compound; symmetry; system; method; result
Mo6SnS8 Chevrel phase; -; [0001] axis strained by +1.6%, remaining dimensions unchanged; GFN1-xTB (tight binding); "density of states within about 0.4 eV of the Fermi level 0.602 states/eV per atom; energy relative to the unstrained cell 2.817 meV/atom; uniaxial stress, positive in tension 2.964 GPa"
TaNbN; P4/nmm; -1% isotropic strain within the (110) plane; DFT-PBEsol; "lattice constant a 3.118 Å; lattice constant c 7.832 Å; density 12.56 g/cm³; mean distance to the nearest neighbour 2.186 Å; shortest distance from Nb to its first shell of neighbours 2.188 Å; longest distance from Nb to its first shell of neighbours 2.188 Å"
InB7N8; Cmm2; under 4 GPa pressure; r²SCAN+rVV10; electron effective mass 0.83 electron masses
Zr5VC4; P-3m1; on the lattice of Ti5VC4; DFT-PBEsol; "mean distance to the nearest neighbour 2.111 Å; mean distance from the Zr site to its first shell of neighbours 2.155 Å"